{"formula": "amorphous InGaZnO₄ cooled from the melt at 270 K/ps", "case": "In atom (bonded to 5 O; 2.82 Å from the defect) at interstitial H (charge -1; as H on metal; nearest metals In at 1.8 Å, Zn at 2.1 Å, In at 2.8 Å, Ga at 3.1 Å and Zn at 3.3 Å)", "xc": "LAK on r2SCAN geometries", "remark": "such values missed their lab check, which had only other elements; a learned potential made the glass; usually not the lowest form at this charge; includes a lasting rearrangement of the glass", "¹¹⁵In nuclear quadrupole coupling constant (C_Q) [MHz]": -146}